We ran DFT (PBEsol) on a neutral Cu vacancy defect (11-fold site) in Ag1 Al5 Cu4 [C2/m, #12] (pure-element reservoirs, 30-atom supercell) (remark: doubtful: it includes the strain energy of another functional's geometry) and found that its defect formation energy is 1.07 eV.

We ran r2SCAN meta-GGA on a neutral O vacancy defect (site 4 of 4) in N4 Nb1 O4 Ta3 [Cm, #8] (pure-element reservoirs, 36-atom supercell) and found that its defect formation energy is 6.08 eV.

When neutral B at an interstitial site in C1 Hf2 N2 Ti1 [Imm2, #44] (pure-element reservoirs, 30-atom supercell) is calculated with DFT (PBEsol) (remark: doubtful: it includes the strain energy of another functional's geometry), the defect formation energy is 3.44 eV.

When a neutral Sb antisite on the As site in As1 In4 P2 Sb1 [Pm, #6] (pure-element reservoirs, 32-atom supercell) is calculated with DFT (PBEsol), the defect formation energy is 0.39 eV.

We ran PET-OMat-S (machine-learned potential) on a neutral C vacancy defect in C1 Ge1 Sn2 [P-4m2, #115] (pure-element reservoirs, 32-atom supercell) and found that its defect formation energy is -1.63 eV.

When a neutral Sc vacancy defect (site 2 of 2) in In1 N5 Sc4 [C2/m, #12] (pure-element reservoirs, 30-atom supercell) is calculated with MACE-MPA-0 (machine-learned potential), the defect formation energy is 7.22 eV.

We ran DFT (PBEsol) on a neutral Y vacancy (site 2 of 2) in Sc4Y3N7 [C2/m] (42-atom cell, from the pure elements) and found that its defect formation energy is 8.56 eV.

We ran RPBE on a neutral Se vacancy defect in Ag2 Al1 Ga1 Se4 [I-4, #82] (pure-element reservoirs, 40-atom supercell) (remark: doubtful: it includes the strain energy of another functional's geometry) and found that its defect formation energy is 2.30 eV.

We ran PET-OMAD-S (machine-learned potential) on a neutral Te vacancy defect (next to 6 Ge) in Ge2 Sc2 Te5 [P-3m1, #164] (pure-element reservoirs, 36-atom supercell) (remark: doubtful: it includes the strain energy of another functional's geometry) and found that its defect formation energy is 2.31 eV.

We ran DFT (PBEsol) on a neutral N vacancy defect (next to 1 Al, 2 Ga and 1 Sc) in Al2 Ga1 N4 Sc1 [Pm, #6] (pure-element reservoirs, 32-atom supercell) and found that its defect formation energy is 3.45 eV.

When a neutral Lu vacancy defect in In1 Li2 Lu1 [Fm-3m, #225] (pure-element reservoirs, 32-atom supercell) is calculated with DFT (PBE), the defect formation energy is 0.29 eV.

We ran DFT (PBEsol) on a neutral Ge vacancy defect (site 2 of 5) in Ge5 Si7 [Cm, #8] (36-atom simulation cell, Ge-rich chemical potentials) and found that its defect formation energy is 3.38 eV.